compound & symmetry & system & functional & remark & result \\
\hline
4H-carborundum & P6₃mc, hexagonal & Co substituting for Si, polytype 4H, site Si_h, q = +1, N_def = 1E20 cm^-3, carrier scattering excluded, direction-averaged & HSE06 (partly with r²SCAN force constants) + T-matrix and Boltzmann transport & the same calculation in r2SCAN missed its lab check on dopants that give free carriers; the defect's scattering is probably a little low; from a small supercell, whose images affect the defect strongly & lattice thermal conductivity κ_L at 300 K including only the force-constant perturbation of the defect 380 W/(m K) \\
aluminium nitride & - & Mg substituting for Al, defects of charge -1 at 1×10²⁰ cm⁻³, no scattering by free electrons or holes, mean over crystal directions & PBEsol (partly with r²SCAN force constants) + T-matrix and Boltzmann transport & the same calculation in r2SCAN missed its lab check on dopants that give free carriers & lattice thermal conductivity at 300 K with defect scattering from the mass difference only 310 W/(m K) \\
α-Al2O3 & R-3c & As on O's site, charge +5, As relaxed off the site, like an interstitial beside a vacancy, no free-carrier scattering, averaged over directions & PBEsol (partly with r²SCAN force constants) + T-matrix and Boltzmann transport & the same calculation in r2SCAN missed its lab check on dopants that give free carriers; the defect's scattering is probably a little low; rough, as it's largely extrapolated to long waves; rough, as an atom is too loosely held to be harmonic & κ_lat(300 K) at a defect concentration of 1×10²¹ cm⁻³ 6.57 W/(m K) \\